Simulation summary

[r2SCAN+U] AgMgCo₂F₈ [Amm2, orthorhombic]: EFG Vzz (Co) = 8.20 ×10²¹ V/m², EFG asymmetry parameter η at the Co site = 0.68, Co quadrupolar coupling magnitude = 83.3 MHz, maximum cobalt nuclear quadrupole resonance (NQR) frequency = 17.0 MHz
[DFT (r2SCAN)] SrTa2Ir2 [I4/mmm]: EFG Vzz (Sr) = 3.10 ×10²¹ V/m², EFG asymmetry parameter η at the Sr site = 0.00, Sr quadrupolar coupling magnitude = 22.9 MHz, maximum strontium nuclear quadrupole resonance (NQR) frequency = 3.81 MHz, EFG Vzz (Ta) = 25.6 ×10²¹ V/m², EFG asymmetry parameter η at the Ta site = 0.00
[r2SCAN+U] La2CdCoO6 [R-3]: EFG Vzz (Co) = 14.2 ×10²¹ V/m², EFG asymmetry parameter η at the Co site = 0.00, Co quadrupolar coupling magnitude = 144 MHz, maximum cobalt nuclear quadrupole resonance (NQR) frequency = 30.9 MHz, EFG Vzz (O) = 9.17 ×10²¹ V/m², EFG asymmetry parameter η at the O site = 0.25
[r2SCAN+rVV10] CrNbSe₅ [P2₁/m, monoclinic]: EFG Vzz (Cr) = 1.82 ×10²¹ V/m², EFG asymmetry parameter η at the Cr site = 0.02, Cr quadrupolar coupling magnitude = 6.59 MHz, maximum chromium nuclear quadrupole resonance (NQR) frequency = 3.29 MHz, EFG Vzz (Nb) = 2.50 ×10²¹ V/m², EFG asymmetry parameter η at the Nb site = 0.10
[DFT (r2SCAN)] LaAgSn [P6̄m2, hexagonal]: EFG Vzz (La) = -1.30 ×10²¹ V/m², EFG asymmetry parameter η at the La site = 0.00, La quadrupolar coupling magnitude = 6.48 MHz, maximum lanthanum nuclear quadrupole resonance (NQR) frequency = 1.39 MHz, EFG Vzz (Ag) = 13.2 ×10²¹ V/m², EFG asymmetry parameter η at the Ag site = 0.00
[DFT (r2SCAN)] La₂NiPt₃Zn₄ [P4̄m2, tetragonal]: EFG Vzz (La) = 2.97 ×10²¹ V/m², EFG asymmetry parameter η at the La site = 0.64, La quadrupolar coupling magnitude = 14.8 MHz, maximum lanthanum nuclear quadrupole resonance (NQR) frequency = 3.03 MHz, EFG Vzz (Ni) = 0.97 ×10²¹ V/m², EFG asymmetry parameter η at the Ni site = 0.00
[r2SCAN+U] CdPu₄O₁₂ [C2/m, monoclinic]: EFG Vzz (Cd) = 25.4 ×10²¹ V/m², EFG asymmetry parameter η at the Cd site = 0.60
[DFT (r2SCAN)] RuAsPo [P21/c]: EFG Vzz (Ru) = 4.19 ×10²¹ V/m², EFG asymmetry parameter η at the Ru site = 0.79, Ru quadrupolar coupling magnitude = 46.6 MHz, maximum ruthenium nuclear quadrupole resonance (NQR) frequency = 12.8 MHz, EFG Vzz (As) = -18.6 ×10²¹ V/m², EFG asymmetry parameter η at the As site = 0.88
[DFT (r2SCAN)] BaCoAgP [P4/nmm]: EFG Vzz (Ba) = -13.8 ×10²¹ V/m², EFG asymmetry parameter η at the Ba site = 0.00, Ba quadrupolar coupling magnitude = 78.9 MHz, maximum barium nuclear quadrupole resonance (NQR) frequency = 39.4 MHz, EFG Vzz (Co) = -2.51 ×10²¹ V/m², EFG asymmetry parameter η at the Co site = 0.00
[DFT (r2SCAN)] BaCa₂Ag₂ [Cmc2₁, orthorhombic]: EFG Vzz (Ba) = -4.40 ×10²¹ V/m², EFG asymmetry parameter η at the Ba site = 0.29, Ba quadrupolar coupling magnitude = 25.1 MHz, maximum barium nuclear quadrupole resonance (NQR) frequency = 12.7 MHz
[DFT (r2SCAN)] Sr₃CrN₄ [Pbca, orthorhombic]: EFG Vzz (Cr) = -1.20 ×10²¹ V/m², EFG asymmetry parameter η at the Cr site = 0.69, Cr quadrupolar coupling magnitude = 4.34 MHz, maximum chromium nuclear quadrupole resonance (NQR) frequency = 2.34 MHz
[DFT (r2SCAN)] Sc6C2O2N [C2/m]: EFG Vzz (C) = 0.51 ×10²¹ V/m², EFG asymmetry parameter η at the C site = 0.19, EFG Vzz (O) = -1.03 ×10²¹ V/m², EFG asymmetry parameter η at the O site = 0.26, O quadrupolar coupling magnitude = 0.639 MHz, maximum oxygen nuclear quadrupole resonance (NQR) frequency = 0.189 MHz
[DFT (r2SCAN)] AgMnOSe [P4/nmm]: EFG Vzz (O) = -6.70 ×10²¹ V/m², EFG asymmetry parameter η at the O site = 0.00, O quadrupolar coupling magnitude = 4.15 MHz, maximum oxygen nuclear quadrupole resonance (NQR) frequency = 1.24 MHz, EFG Vzz (Se) = 0.76 ×10²¹ V/m², EFG asymmetry parameter η at the Se site = 0.00
[r2SCAN+rVV10] CsHo3Te5 [Pnma]: EFG Vzz (Cs) = -6.11 ×10²¹ V/m², EFG asymmetry parameter η at the Cs site = 0.80, Cs quadrupolar coupling magnitude = 0.507 MHz, maximum cesium nuclear quadrupole resonance (NQR) frequency = 0.101 MHz
[r2SCAN+rVV10] InS [P6₃/mmc, hexagonal]: EFG Vzz (In) = -11.5 ×10²¹ V/m², EFG asymmetry parameter η at the In site = 0.00, In quadrupolar coupling magnitude = 214 MHz, maximum indium nuclear quadrupole resonance (NQR) frequency = 35.7 MHz, EFG Vzz (S) = -4.45 ×10²¹ V/m², EFG asymmetry parameter η at the S site = 0.00
[r2SCAN+rVV10] BaYSe₂ [R3m, rhombohedral]: EFG Vzz (Ba) = -11.1 ×10²¹ V/m², EFG asymmetry parameter η at the Ba site = 0.00, Ba quadrupolar coupling magnitude = 63.1 MHz, maximum barium nuclear quadrupole resonance (NQR) frequency = 31.5 MHz, EFG Vzz (Y) = -0.28 ×10²¹ V/m², EFG asymmetry parameter η at the Y site = 0.00
[DFT (r2SCAN)] Ni₆GaAl₃ [P2₁/m, monoclinic]: EFG Vzz (Ga) = 1.21 ×10²¹ V/m², EFG asymmetry parameter η at the Ga site = 0.15, Ga quadrupolar coupling magnitude = 5.00 MHz, maximum gallium nuclear quadrupole resonance (NQR) frequency = 2.51 MHz
[r2SCAN+rVV10] Tl₂AgPdCl₆ [I4/m, tetragonal]: EFG Vzz (Tl) = -1.38 ×10²¹ V/m², EFG asymmetry parameter η at the Tl site = 0.00, EFG Vzz (Ag) = 0.42 ×10²¹ V/m², EFG asymmetry parameter η at the Ag site = 0.00
[DFT (r2SCAN)] Pt8Si2B [C2/m]: EFG Vzz (Si) = -0.98 ×10²¹ V/m², EFG asymmetry parameter η at the Si site = 0.11, EFG Vzz (B) = -0.67 ×10²¹ V/m², EFG asymmetry parameter η at the B site = 0.52, B quadrupolar coupling magnitude = 0.660 MHz, maximum boron nuclear quadrupole resonance (NQR) frequency = 0.345 MHz
[DFT (r2SCAN)] YScCu2Ga2 [P-3m1]: EFG Vzz (Y) = -4.53 ×10²¹ V/m², EFG asymmetry parameter η at the Y site = 0.00, EFG Vzz (Sc) = 0.53 ×10²¹ V/m², EFG asymmetry parameter η at the Sc site = 0.00, Sc quadrupolar coupling magnitude = 2.85 MHz, maximum scandium nuclear quadrupole resonance (NQR) frequency = 0.610 MHz
[DFT (r2SCAN)] perovskite LuGaO3 [Pnma]: EFG Vzz (Lu) = -19.4 ×10²¹ V/m², EFG asymmetry parameter η at the Lu site = 0.50, Lu quadrupolar coupling magnitude = 1634 MHz, maximum lutetium nuclear quadrupole resonance (NQR) frequency = 341 MHz, EFG Vzz (Ga) = 1.71 ×10²¹ V/m², EFG asymmetry parameter η at the Ga site = 0.83
[DFT (r2SCAN)] KLiSO₄ [Pna2₁, orthorhombic]: EFG Vzz (K) = -1.29 ×10²¹ V/m², EFG asymmetry parameter η at the K site = 0.83, K quadrupolar coupling magnitude = 1.88 MHz, maximum potassium nuclear quadrupole resonance (NQR) frequency = 1.04 MHz, EFG Vzz (Li) = 0.062 ×10²¹ V/m², EFG asymmetry parameter η at the Li site = 0.12
[DFT (r2SCAN)] Ni6Zn5Al [P2/m]: EFG Vzz (Al) = -0.67 ×10²¹ V/m², EFG asymmetry parameter η at the Al site = 0.23, Al quadrupolar coupling magnitude = 2.38 MHz, maximum aluminum nuclear quadrupole resonance (NQR) frequency = 0.706 MHz
[DFT (r2SCAN)] Sr2CaMoO6 [Pmmn]: EFG Vzz (Sr) = -3.32 ×10²¹ V/m², EFG asymmetry parameter η at the Sr site = 0.90, Sr quadrupolar coupling magnitude = 24.5 MHz, maximum strontium nuclear quadrupole resonance (NQR) frequency = 3.79 MHz, EFG Vzz (Ca) = 1.27 ×10²¹ V/m², EFG asymmetry parameter η at the Ca site = 0.91